Computed values

an isolated neutral Ga–Nb atom pair (lowest electronic state found, head-on collision, by centre-of-mass energy) was studied in scalar-relativistic CCSD(T) (remark: not checked against measurements; less sure, as one determinant describes the pair poorly), where its distance of closest approach (at 1 eV) equals 1.953 Å, its distance of closest approach (at 3 eV) equals 1.823 Å and its distance of closest approach (at 10 eV) equals 1.604 Å.
an isolated pair of neutral He and Ba atoms (lowest electronic state found, head-on collision, by centre-of-mass energy) was studied in scalar-relativistic ωB97M-V (remark: not checked against measurements), where its distance of closest approach (at 1 eV) equals 2.084 Å, its distance of closest approach (at 3 eV) equals 1.726 Å, its distance of closest approach (at 10 eV) equals 1.360 Å, its distance of closest approach (at 30 eV) equals 1.024 Å, its distance of closest approach (at 100 eV) equals 0.718 Å and its distance of closest approach (at 300 eV) equals 0.488 Å.
an isolated neutral Rb–Pt atom pair (lowest electronic state found, head-on collision, by centre-of-mass energy) was studied in scalar-relativistic ωB97M-V (remark: not checked against measurements; lacks spin-orbit coupling, which matters here), where its distance of closest approach (at 1 eV) equals 1.942 Å, its distance of closest approach (at 3 eV) equals 1.838 Å, its distance of closest approach (at 10 eV) equals 1.655 Å, its distance of closest approach (at 30 eV) equals 1.442 Å and its distance of closest approach (at 100 eV) equals 1.183 Å.
Within scalar-relativistic MP2, an isolated pair of neutral Al and Fe atoms (lowest electronic state found, head-on collision, by centre-of-mass energy) (remark: not checked against measurements) is found to have a distance of closest approach (at 100 eV) of 0.881 Å, a distance of closest approach (at 300 eV) of 0.657 Å, a distance of closest approach (at 1000 eV) of 0.4381 Å and a distance of closest approach (at 3000 eV) of 0.2897 Å.
Within scalar-relativistic CCSD(T), an isolated neutral Be–Tl atom pair (lowest electronic state found, head-on collision, by centre-of-mass energy) (remark: not checked against measurements; lacks spin-orbit coupling, which matters here) is found to have a distance of closest approach (at 1 eV) of 1.940 Å, a distance of closest approach (at 3 eV) of 1.732 Å, a distance of closest approach (at 10 eV) of 1.416 Å, a distance of closest approach (at 30 eV) of 1.128 Å, a distance of closest approach (at 100 eV) of 0.845 Å and a distance of closest approach (at 300 eV) of 0.616 Å.
Within scalar-relativistic MP2, an isolated pair of neutral Na and I atoms (lowest electronic state found, head-on collision, by centre-of-mass energy) (remark: not checked against measurements) is found to have a distance of closest approach (at 1 eV) of 1.900 Å, a distance of closest approach (at 3 eV) of 1.800 Å, a distance of closest approach (at 10 eV) of 1.583 Å, a distance of closest approach (at 30 eV) of 1.297 Å, a distance of closest approach (at 100 eV) of 1.000 Å and a distance of closest approach (at 300 eV) of 0.766 Å.
an isolated neutral Se–Pb atom pair (lowest electronic state found, head-on collision, by centre-of-mass energy) was studied in scalar-relativistic r²SCAN (remark: not checked against measurements; lacks spin-orbit coupling, which matters here), where its distance of closest approach (at 1 eV) equals 1.872 Å, its distance of closest approach (at 3 eV) equals 1.811 Å, its distance of closest approach (at 10 eV) equals 1.668 Å, its distance of closest approach (at 30 eV) equals 1.464 Å and its distance of closest approach (at 100 eV) equals 1.194 Å.
an isolated neutral He–Ni atom pair (lowest electronic state found, head-on collision, by centre-of-mass energy) was studied in scalar-relativistic CCSD(T) (remark: not checked against measurements; less sure, as one determinant describes the pair poorly), where its distance of closest approach (at 3 eV) equals 1.175 Å.
Within scalar-relativistic Hartree-Fock, an isolated pair of neutral Ca and In atoms (lowest electronic state found, head-on collision, by centre-of-mass energy) (remark: not checked against measurements) is found to have a distance of closest approach (at 1 eV) of 2.532 Å, a distance of closest approach (at 3 eV) of 2.199 Å, a distance of closest approach (at 10 eV) of 1.810 Å, a distance of closest approach (at 30 eV) of 1.465 Å, a distance of closest approach (at 100 eV) of 1.119 Å and a distance of closest approach (at 300 eV) of 0.839 Å.
an isolated neutral Cu–Hf atom pair (lowest electronic state found, head-on collision, by centre-of-mass energy) was studied in scalar-relativistic CCSD(T) (remark: not checked against measurements; lacks spin-orbit coupling, which matters here; less sure, as one determinant describes the pair poorly), where its distance of closest approach (at 1 eV) equals 1.890 Å and its distance of closest approach (at 100 eV) equals 1.069 Å.
Within scalar-relativistic MP2, an isolated neutral Ne–Y atom pair (lowest electronic state found, head-on collision, by centre-of-mass energy) (remark: not checked against measurements) is found to have a distance of closest approach (at 1 eV) of 2.127 Å, a distance of closest approach (at 3 eV) of 1.785 Å, a distance of closest approach (at 10 eV) of 1.484 Å, a distance of closest approach (at 30 eV) of 1.211 Å, a distance of closest approach (at 300 eV) of 0.683 Å and a distance of closest approach (at 1000 eV) of 0.4647 Å.
an isolated neutral Na–Ti atom pair (lowest electronic state found, head-on collision, by centre-of-mass energy) was studied in scalar-relativistic LDA (remark: not checked against measurements), where its distance of closest approach (at 1 eV) equals 1.896 Å, its distance of closest approach (at 3 eV) equals 1.677 Å, its distance of closest approach (at 10 eV) equals 1.401 Å, its distance of closest approach (at 30 eV) equals 1.150 Å, its distance of closest approach (at 100 eV) equals 0.852 Å and its distance of closest approach (at 300 eV) equals 0.604 Å.
an isolated neutral K–Ir atom pair (lowest electronic state found, head-on collision, by centre-of-mass energy) was studied in scalar-relativistic r²SCAN (remark: not checked against measurements), where its distance of closest approach (at 300 eV) equals 0.845 Å, its distance of closest approach (at 1000 eV) equals 0.617 Å and its distance of closest approach (at 3000 eV) equals 0.4363 Å.
Within scalar-relativistic MP2, an isolated neutral Kr–Ba atom pair (lowest electronic state found, head-on collision, by centre-of-mass energy) (remark: not checked against measurements) is found to have a distance of closest approach (at 1 eV) of 2.727 Å, a distance of closest approach (at 3 eV) of 2.380 Å, a distance of closest approach (at 10 eV) of 2.004 Å, a distance of closest approach (at 30 eV) of 1.657 Å, a distance of closest approach (at 100 eV) of 1.284 Å and a distance of closest approach (at 300 eV) of 0.968 Å.
Within scalar-relativistic CCSD(T), an isolated neutral Ar–Tl atom pair (lowest electronic state found, head-on collision, by centre-of-mass energy) (remark: not checked against measurements; lacks spin-orbit coupling, which matters here) is found to have a distance of closest approach (at 1 eV) of 2.457 Å, a distance of closest approach (at 3 eV) of 2.141 Å, a distance of closest approach (at 10 eV) of 1.785 Å, a distance of closest approach (at 30 eV) of 1.469 Å and a distance of closest approach (at 100 eV) of 1.140 Å.
an isolated neutral B–C atom pair (lowest electronic state found, head-on collision, by centre-of-mass energy) was studied in scalar-relativistic r²SCAN (remark: not checked against measurements), where its distance of closest approach (at 1 eV) equals 1.040 Å, its distance of closest approach (at 3 eV) equals 0.998 Å, its distance of closest approach (at 10 eV) equals 0.894 Å, its distance of closest approach (at 30 eV) equals 0.732 Å, its distance of closest approach (at 100 eV) equals 0.4915 Å and its distance of closest approach (at 300 eV) equals 0.3149 Å.